First-principles data

GaYN<sub>2</sub> (No. 8) / PBE0@PBE / calculated direct band gap 3.633 eV